First-principles data

clean Al(111), band of the symmetric C-H stretch of CH3 bonded to N (mixed with the antisymmetric C-H stretch of CH3 bonded to N; 8 modes per cell) at the reacting site after the step Hf(NMe2)4 → Hf(NMe2)3* + NMe2*, lateral cell size 1.1 nm² by r2SCAN+rVV10 (remark: the product may have lower forms) -> average bond length for the stretching mode 1.101 Å, k∥ (Cartesian, interatomic, along the bond) 27.3 eV/Å²